scattering in proportion to the density of states in r2SCAN with spin-orbit coupling predicts that TaCu3Te2Se2 in No. 216 (temperature: 900, doping: 19) has a S (ne = 10¹⁹ cm⁻³, T = 900 K, τ⁻¹ ∝ DOS) of -515 μV/K and a p-type Seebeck coefficient S (10¹⁹ cm⁻³, 900 K, DOS-proportional scattering) of 388 μV/K.
Boltzmann transport with scattering in proportion to the density of states (r2SCAN's bands fitted to HSE06's, with spin-orbit coupling) gives Ga3AgSb2Te2 in No. 115 (temperature: 900, bands: hse06, doping: 19) a S (ne = 10¹⁹ cm⁻³, T = 900 K, τ⁻¹ ∝ DOS) of -78 μV/K and a p-type Seebeck coefficient S (10¹⁹ cm⁻³, 900 K, DOS-proportional scattering) of -48 μV/K.
Boltzmann transport with scattering in proportion to the density of states (r2SCAN's bands fitted to HSE06's, with spin-orbit coupling) predicts that Sn2TeS in No. 31 (temperature: 900, bands: hse06, doping: 19) has a S (ne = 10¹⁹ cm⁻³, T = 900 K, τ⁻¹ ∝ DOS) of -322 μV/K and a p-type Seebeck coefficient S (10¹⁹ cm⁻³, 900 K, DOS-proportional scattering) of 314 μV/K.